First-principles data

Compound & Symmetry & Theory & Theoretical Eg [eV] \\
\hline
Ga2Ti2O7 & P2_1/c & r2SCANh & 4.8 \\